| Crystal | Symmetry | System | Method | Remark | Result |
|---|---|---|---|---|---|
| WV₃SeTe₇ | Cm | neutral oxygen interstitial defect, 36-atom cell, μi = μi(pure element) | r²SCAN+rVV10 | - | formation energy -1.56 eV |
| Ti₈AlGa₅ | C2/m | - | PBEsol | - | density of states within about 0.4 eV of the Fermi level 0.558 states/eV per atom; shear modulus (Hill average) 102.2 GPa; Young's modulus (Hill average) 242.8 GPa; highest zone-centre vibration of the computed cell 407.5 cm⁻¹; energy of mixing from Ti4Al3 and Ti4Ga3 in the P6/mmm structure -5.395 meV/atom; Poisson's ratio (Hill average) 0.188 |
| MgPb₂S₂Se | I4/mmm | neutral lead vacancy, calculated in a cell of 30 atoms | optB86b-vdW | - | calculated widest gap near the Fermi level 1.215 eV; calculated gap between filled and empty levels 0.000 eV |
| AsP5 | - | sheet | HSE06 | doubtful | ionization potential 5.54 eV |
| Mg₂Hf₂Pt₃ | R3m | cadmium atom occupying a magnesium lattice site (13-fold site), substitution level 1/8 | r²SCAN+SOC | - | density of states within about 0.4 eV of the Fermi level 0.317 states/eV per atom |
| Ca2Ni4AlSi3 | C222 | Sb substituting for Si (4-fold site), 1 in 9 | PBEsol | - | substitution energy 0.33 eV |
| TiNbCN | C2/m | tungsten atom occupying a titanium lattice site (next to 5 C and 1 N), substitution level 1/12 | r²SCAN | - | density of states within about 0.4 eV of the Fermi level 0.383 states/eV per atom |
| Ca₆CuPd₂Au₃ | Cmmm | - | SevenNet-0 (machine-learned potential) | - | shear modulus (Hill average) 18.19 GPa; Young's modulus (Hill average) 48.51 GPa; highest zone-centre vibration of the computed cell 195.2 cm⁻¹; energy of mixing from Ca2PdAu and Ca2CuAu in the P4/mmm structure -4.688 meV/atom; Poisson's ratio (Hill average) 0.334; longitudinal speed of sound in a polycrystal 3.331 km/s |